Simulation summary

DFT-r2SCAN run on orthorhombic YNiPt4 (space group Cmmm, no. 65) (remark: doubtful: it includes the strain energy of another functional's geometry) finished: excess enthalpy over a mechanical mixture of P6/mmm YNi5 and P6/mmm YPt5 = -67.79 meV per atom